Task: estimate the r2SCAN+rVV10 result for the etch step (*Ge)(*Si)GeCl2 + Cl2(g) → (*Si)GeCl3 + *GeCl (Cl2 breaking the Ge-Ge back bond; once the site has reacted with 1 Cl2) on Cl-terminated Si0.5Ge0.5(100)-(2×1) with one Cl per dimer atom (at the Ge that starts bonded to Cl at 2.18, Cl at 2.27, Si at 2.44 and Ge at 2.52 Å, whose 2.52 Å bond breaks, 1.22 nm² cell) (remark: includes the strain of a crowded layer; one random arrangement of the alloy).
Answer: zero-point correction to the activation barrier (from the adsorbed state) -0.01 eV, zero-point correction to the transition-state energy (relative to the separated reactants) 0.01 eV, zero-point correction to the adsorption energy before reaction 0.02 eV and zero-point correction to the reaction energy (from the separated reactants to the product) 0.04 eV

Q: What does PBEsol ΔSCF on HSE06 geometries give for a Zn atom (bonded to 4 O at 1.90 to 2.05 Å; 2.4 Å from the defect's centre; 3.8 Å into the amorphous InGaZnO4 from the interface) at interstitial H (charge +1; 6.0 Å into the amorphous InGaZnO4 from the interface) in a stack of amorphous SiO2/amorphous InGaZnO4 heterostructure (remark: atoms' shifts narrowly missed their lab check; one small model of the interface)?
A: The core-level Zn 2p binding-energy shift (relative to the same atom without the defect) is 0.53 eV, the initial-state part of the Zn 2p shift (relative to the same atom without the defect) is 0.47 eV and the final-state (screening) part of the Zn 2p shift (relative to the same atom without the defect) is 0.06 eV.

Task: estimate the RPBE-D3//r2SCAN+rVV10 result for H2O adsorbed on Si(100)-(2×1), with one F on each dimer atom (coverage 0.85 per nm², intact) (remark: not checked against measurements).
Answer: adsorption energy (negative if bound) -0.44 eV

Q: What does HSE06 on r2SCAN geometries give for an O atom (bonded to 1 In, 1 Ga and 1 Zn; 2.39 Å from the defect) at interstitial H (charge -1; as H on metal; nearest metals Ga at 1.7 Å, Ga at 1.8 Å, Ga at 2.5 Å, In at 2.8 Å and Ga at 3.2 Å) in non-crystalline InGaZnO4 formed by cooling at 270 kelvin per picosecond (remark: such values missed their lab check; a learned potential made the glass; usually not the lowest form at this charge; includes a lasting rearrangement of the glass)?
A: The quadrupole coupling C_Q of ¹⁷O is 4.67 MHz.

Q: What does rev-vdW-DF2 give for the dissociation of adsorbed H2O into adsorbed OH and H on Mo(321) (remark: not checked against measurements)?
A: The reaction energy (each species adsorbed separately) is -1.72 eV.

Q: What does B2GP-PLYP-D3(BJ)//ωB97X-D3(BJ) give for the gas-phase dissociative ionization e⁻ + GaBr3(py) → GaBr2(py) + Br⁺ + 2 e⁻ (py: pyridine) (remark: not checked against measurements)?
A: The thermochemical threshold energy at 0 K is 15.56 eV.

Task: estimate the PBE0-D3(BJ)/SMD//B3LYP-D4 with no outer waters result for the aqueous equilibrium [Pb(H2O)6]²⁺ + C2H2N3⁻ ⇌ [Pb(C2H2N3)(H2O)3]⁺ + 3 H2O (ligand, in any protonation state: 1,2,4-triazole) (remark: the same calculation in ωB97M-V/SMD missed its lab check; the method's mean absolute error on like measurements is 8.8 log units).
Answer: log10 of the binding constant at 25 °C 10.9

Q: What does rev-vdW-DF2 give for SiCl2/Ru(0001) (remark: this method missed its lab check)?
A: The adsorption energy (negative if bound) is -3.36 eV and the formation energy (against HCl(g), SiH4(g) and H2(g)) is -3.55 eV.

Task: estimate the DFT-PBEsol result for layered hexagonal Al0.67Sc0.33N alloyed with B (8.33% of the cation sublattice), flat layers imposed (clamped to the wurtzite phase's (0001) plane at 0% biaxial strain, one quasi-random Al28Sc16B4N48 cell) (remark: not checked against measurements).
Answer: energy relative to the wurtzite film 157.6 meV per formula unit

Q: What does r2SCAN+rVV10 give for non-polar orthorhombic (Pbcn) HfO2 with Sc on 12.5% of the cation sites and Nb on 12.5% of the cation sites (stress-free, one quasi-random Hf24Sc4Nb4O64 cell)?
A: The effective coordination number of Sc is 5.8, the mean bond length of Sc is 2.104 Å, the effective coordination number of Hf is 5.8, the mean bond length of Hf is 2.077 Å, the effective coordination number of Nb is 5.6 and the mean bond length of Nb is 1.979 Å.

Task: estimate the HSE06 (partly with r2SCAN force constants) + T-matrix and Boltzmann transport result for phosphorus replacing hafnium (PHf) in monoclinic HfO2 (charge -1, P relaxed off the site, no free-carrier scattering, 1e20 defects/cm³) (remark: the same calculation in r2SCAN missed its lab check on dopants that give free carriers; the defect's scattering is probably a little low; the host's anharmonic force constants fit less well than usual).
Answer: mean phonon-defect scattering rate (1.5 THz) 3.2 ns⁻¹, mean phonon-defect scattering rate (2 THz) 11 ns⁻¹, mean phonon-defect scattering rate (3 THz) 48 ns⁻¹, mean phonon-defect scattering rate (4 THz) 79 ns⁻¹, mean phonon-defect scattering rate (6 THz) 92 ns⁻¹ and mean phonon-defect scattering rate (8 THz) 120 ns⁻¹

Task: estimate the DFT-HSE06 result for an O vacancy in a stack of monoclinic ZrO2(010) between TiN(001) electrodes (9.9 Å from the electrode's outer plane at interface 2, in the monoclinic ZrO2, at a site bonded to 3 Zr, 9.2×10¹³ per cm²) (remark: one site in one model; not checked against measurements).
Answer: formation energy at the electrode's Fermi level (against O2 molecules) 6.28 eV, scavenging energy to move this site's O into the electrode (negative if favourable) (in a vacancy of N that the electrode already has) 2.30 eV and energy to move this site's O to the nearer interface (negative if favourable) 0.96 eV